Compound & Symmetry & Case & Theory & Remark & Result \\
\hline
Al$_{2}$GaScN$_{4}$ & Cmmm, #65 & under 16 GPa pressure & r2SCAN+rVV10 & - & mean atomic volume 8.9 A^3/atom \\
Bi2ScInO & P4/mmm & - & MACE-MPA-0 (machine-learned potential) & without LO-TO splitting & highest-frequency Γ mode without LO–TO splitting 448 cm-1 \\
YLaSbO$_{2}$ & I4mm, #107 & - & vdW-DF2 & - & density of states N(E) averaged over approximately E$_{F}$ ± 0.2 eV 0.181 states/eV per atom \\
In3Ga2P2Sb3 & R3m & - & HSE06 & - & E$_{f}$ -0.20 eV atom⁻¹ \\